Computed values

compound & symmetry & system & theory & remark & result \\
\hline
BaPb$_{2}$C$_{2}$O$_{6}$F$_{2}$ & R$\bar{3}$m, No. 166 & two-dimensional crystal, N = 3 layers & r2SCAN+rVV10 & - & calculated min. direct gap 4.573 eV \\
Hf$_{6}$Ga$_{2}$N & P$\bar{3}$m1, No. 164 & - & PET-OMAD-S (machine-learned potential) & - & stiffness matrix element C44 44.56 GPa; frequency of the highest optical mode at Γ in the computed cell 529.2 cm^-1; ν$_{VRH}$ 0.321; longitudinal acoustic velocity (polycrystalline average) 3.838 km s⁻¹; transverse wave speed c$_{T}$ in a polycrystalline solid 1.970 km s⁻¹; elastic Debye temperature θ$_{D}$ 251.8 K \\
gamma′-Ni3Al & Pm-3m & - & MEAM (force field) & - & volume 11.4 Å3/atom \\
Y$_{3}$Zn$_{2}$Al$_{3}$ & Cmcm, No. 63 & neutral Al-on-Y antisite (next to 5 Al, 6 Y and 4 Zn), 48 atoms per supercell, pure elements as reference & LDA & doubtful: it includes the strain energy of another functional's geometry & formation enthalpy 1.42 eV \\
SrZnSi & P6$_{3}$/mmc, No. 194 & Ga atom occupying a Si lattice site, substituted fraction x = 1/8 & SOGGA & - & electronic density of states near the Fermi level (within about 0.4 eV) 0.352 states/eV per atom \\
ZrNbW$_{4}$ & F$\bar{4}$3m, No. 216 & Hf atom occupying a Zr lattice site, substituted fraction x = 1/4 & BLYP & doubtful: it includes the strain energy of another functional's geometry & substitutional energy -0.06 eV \\
BaZn$_{2}$Si$_{2}$ & I4/mmm, No. 139 & - & PET-OMAD-S (machine-learned potential) & - & volume 19.8 Å3/atom \\
Sr2MgIr3Sb4 & C222 & - & mBEEF & - & electronic density of states near the Fermi level (within about 0.4 eV) 0.503 states/eV per atom \\